{"compound": "abstraction reaction Ta(CH₃)₃Cl₂ + SiCl₃ → Ta(CH₃)₃Cl + SiCl₄ in the gas phase", "method": "ωB97X-D3(BJ)", "reacting Ta-Cl bond length in reactant 1 [Å]": 2.33, "Mayer bond order of the first reactant's reacting tantalum–chlorine bond": 1.11, "Hirshfeld partial charge on the Ta atom of the first reactant [e]": 0.68}